DFT results

At the DFT (r2SCAN) level, CrMn2 (Fd-3m, No. 227) (constrained to the WMn2 lattice) (remark: doubtful) shows an average DOS within approximately ±0.2 eV of the Fermi level of 1.410 states/eV per atom, a spin polarisation near the Fermi level of 46.69 % and a highest spin magnetic moment among all atomic sites of 1.621 μB.

According to DFT (PBEsol), NbCoCu4 (F-43m) has an average DOS within approximately ±0.2 eV of the Fermi level of 0.416 states/eV per atom.